1. Ba2IrAuC (space group P4/mmm, #123): r²SCAN interband ε2 (0.5 eV) 4.0, interband ε2 (0.75 eV) 5.5, interband ε2 (1 eV) 6.1, interband ε2 (1.25 eV) 6.0, interband ε2 (1.5 eV) 10, interband ε2 (2 eV) 10
2. Ca3Cu2Ag4 (space group C2/m, #12): r²SCAN interband ε2 (0.5 eV) 55, interband ε2 (0.75 eV) 30, interband ε2 (1 eV) 16, interband ε2 (1.25 eV) 20, interband ε2 (1.5 eV) 18, interband ε2 (2 eV) 14
3. Ca5Pd3 (space group I4/mcm, #140): r²SCAN interband ε2 (3 eV) 5.9, interband ε2 (5 eV) 3.1
4. Y3ScP4 (space group P2/c): r²SCAN interband ε2 (0.5 eV) 0.72, interband ε2 (0.75 eV) 0.64, interband ε2 (1 eV) 7.2, interband ε2 (1.25 eV) 11, interband ε2 (1.5 eV) 13, interband ε2 (2 eV) 11